First-principles data

| Formula | Space group | Theory | Result | expt. |
|---|---|---|---|---|
| Ta3MoNi8Ga4 | Pm-3m | r2SCAN meta-GGA | volumetric mass density 11.18 g/cm³; energy above the lowest-energy combination of other phases 83 meV atom⁻¹; cohesive energy (E_coh) 5.17 eV per atom; N(E_F) 0.41 per eV per atom | - |
| NbO(SeO3)F | P212121 | r2SCAN+rVV10 | volumetric mass density 4.29 g/cm³; energy above the lowest-energy combination of other phases -4 meV atom⁻¹; cohesive energy (E_coh) 5.21 eV per atom | - |
| ZnNi2GeO5 | R-3m | r2SCAN+U | volumetric mass density 6.19 g/cm³; energy above the lowest-energy combination of other phases 37 meV atom⁻¹ | - |
| InSiPS2 | P2 | r2SCAN+rVV10 | volumetric mass density 3.46 g/cm³; energy above the lowest-energy combination of other phases 98 meV atom⁻¹; cohesive energy (E_coh) 3.93 eV per atom | - |
| TaCo3 | R-3m | r2SCAN meta-GGA | volumetric mass density 12.54 g/cm³; energy above the lowest-energy combination of other phases 21 meV atom⁻¹; cohesive energy (E_coh) 5.62 eV per atom; N(E_F) 0.75 per eV per atom | TaCo3 (α, Cu3Au type, Pm-3m): density 12.25 g/cm³ (X-ray density, metastable phase, X-ray diffraction) |
| NaPbSmO4 | P4_122 | HSE06 hybrid DFT | volumetric mass density 6.54 g/cm³; energy above the lowest-energy combination of other phases 91 meV atom⁻¹ | - |
| FeRhAl2 | P4/mmm | DFT (PBEsol) | volumetric mass density 7.19 g/cm³; N(E_F) 0.67 per eV per atom | - |
| La4O5 | P-3m1 | r2SCAN meta-GGA | volumetric mass density 6.43 g/cm³; energy above the lowest-energy combination of other phases 13 meV atom⁻¹; cohesive energy (E_coh) 6.72 eV per atom; N(E_F) 0.07 per eV per atom | - |
| WBeB | Cmcm | r2SCAN meta-GGA | volumetric mass density 10.89 g/cm³; cohesive energy (E_coh) 6.00 eV per atom; N(E_F) 0.566 per eV per atom | - |
| La2TiWS6 | P1 | r2SCAN+rVV10 | volumetric mass density 5.58 g/cm³; energy above the lowest-energy combination of other phases 54 meV atom⁻¹; cohesive energy (E_coh) 5.86 eV per atom; N(E_F) 0.08 per eV per atom | - |
| La3TiO6 | P21/m | r2SCAN+U | volumetric mass density 6.39 g/cm³; energy above the lowest-energy combination of other phases 33 meV atom⁻¹ | - |
| Cu4AlP2 | Cm | r2SCAN+rVV10 | volumetric mass density 5.49 g/cm³; energy above the lowest-energy combination of other phases 35 meV atom⁻¹; cohesive energy (E_coh) 4.13 eV per atom; N(E_F) 0.23 per eV per atom | - |
| Pt2CrTiO6 | Cmmm | r2SCAN+U | volumetric mass density 8.60 g/cm³; energy above the lowest-energy combination of other phases 142 meV atom⁻¹; N(E_F) 0.24 per eV per atom | - |
| MnFe5B3 | P4/mbm | r2SCAN meta-GGA | volumetric mass density 7.27 g/cm³; energy above the lowest-energy combination of other phases 28 meV atom⁻¹; cohesive energy (E_coh) 5.25 eV per atom; N(E_F) 0.47 per eV per atom | - |
| MgRu2Sb | Fm-3m | r2SCAN+rVV10 | volumetric mass density 9.55 g/cm³; cohesive energy (E_coh) 4.74 eV per atom; N(E_F) 0.347 per eV per atom | - |
| ZnRh2SnO6 | C2/m | r2SCAN+rVV10 | volumetric mass density 7.09 g/cm³; energy above the lowest-energy combination of other phases 47 meV atom⁻¹; cohesive energy (E_coh) 4.75 eV per atom | - |
| V3O4 | Fdd2 | r2SCAN meta-GGA | volumetric mass density 5.11 g/cm³; energy above the lowest-energy combination of other phases -2 meV atom⁻¹; N(E_F) 0.20 per eV per atom | - |
| Cu2InGaS4 | I-42m | r2SCAN meta-GGA | volumetric mass density 4.61 g/cm³; energy above the lowest-energy combination of other phases 3 meV atom⁻¹; cohesive energy (E_coh) 3.77 eV per atom | - |
| WOs | Pmma | r2SCAN meta-GGA | volumetric mass density 20.73 g/cm³; energy above the lowest-energy combination of other phases 154 meV atom⁻¹; cohesive energy (E_coh) 7.92 eV per atom; N(E_F) 0.97 per eV per atom | - |
| AuInMoS4 | Pca2_1 | r2SCAN+rVV10 | volumetric mass density 6.07 g/cm³; energy above the lowest-energy combination of other phases 269 meV atom⁻¹; cohesive energy (E_coh) 3.99 eV per atom; N(E_F) 0.46 per eV per atom | - |
| Rh3F4 | P-3 | r2SCAN meta-GGA | volumetric mass density 7.49 g/cm³; energy above the lowest-energy combination of other phases 137 meV atom⁻¹; cohesive energy (E_coh) 4.08 eV per atom; N(E_F) 0.30 per eV per atom | - |
| SrSc2O2 | P2_1 | r2SCAN meta-GGA | volumetric mass density 3.42 g/cm³; energy above the lowest-energy combination of other phases 50 meV atom⁻¹; cohesive energy (E_coh) 5.63 eV per atom; N(E_F) 0.29 per eV per atom | - |
| MgInN | R-3m | r2SCAN meta-GGA | volumetric mass density 5.05 g/cm³; energy above the lowest-energy combination of other phases 136 meV atom⁻¹; cohesive energy (E_coh) 3.36 eV per atom; N(E_F) 0.17 per eV per atom | - |
| Hf3MoN6 | Ibca | r2SCAN meta-GGA | volumetric mass density 9.73 g/cm³; energy above the lowest-energy combination of other phases 66 meV atom⁻¹; cohesive energy (E_coh) 6.72 eV per atom | - |